Compound, Case, Theory, Remark, Result
β-Si3N4(0001) surface terminated with 6.0 F and 6.0 NH per nm², "ligand transfer F* + SiCl2(CH3)2 → Cl* + SiFCl(CH3)2, which hands Cl to a top Si atom (originally bonded to 3 N and 1 F), 1.50 nm² slab cell", r2SCAN+rVV10, -, zero-point correction to the activation barrier from the adsorbed state 0.00 eV; zero-point contribution to the energy of the transition state above the separated reactants 0.02 eV; zero-point correction to the adsorption energy before reaction 0.02 eV; zero-point contribution to the reaction energy with reactants and products both at infinite separation -0.01 eV
amorphous SiO2 with an areal fluorine density of 4.1 atoms/nm², "etch step (*O)2SiF2 + CF3(g) → (*O)SiF2• + *OCF3 (CF3• breaking the Si-O back bond, from the O side), initial bond lengths of one Si at the site: Si–F 1.56, 1.58 Å and Si–O 1.60, 1.61 Å, 1.61 Å bond cleaved, 1.45 nm² cell", transition-state theory on HSE06-D3(BJ)//r2SCAN+rVV10, "this method missed its lab check on barriers; a lower path may exist; one patch of a glass that a learned potential made; one site of one small amorphous model; semilocal DFT tends to lower or remove radicals' barriers; the surface is metastable, as it has a lower form", "log10 of the forward rate per vacant site (s⁻¹) from the gas at a reactant partial pressure of 1 Torr and 25 °C -38.5; log10 of the forward rate per vacant site (s⁻¹) from the gas at a reactant partial pressure of 1 Torr and 250 °C -21.2; log10 of the forward rate per vacant site (s⁻¹) from the gas at a reactant partial pressure of 1 Torr and 600 °C -11.8; log10 of the forward rate constant (s⁻¹) at 25 °C, starting from the adsorbed reactant -30.9; log10 of the forward rate constant (s⁻¹) at 250 °C, starting from the adsorbed reactant -12.5"